DFT results

r2SCAN+rVV10 predicts that polar orthorhombic ZrO2 (space group 29) with cation-site Ga at 6.25% and compensating O vacancies on 1.56% of the O sublattice ((001) film, in-plane biaxial strain 0%, a single quasi-random Zr30Ga2O63 configuration) has a mean net Bader charge of Ga of 2.01 e, a mean net Bader charge of Zr of 2.69 e and a mean net Bader charge of O of -1.34 e.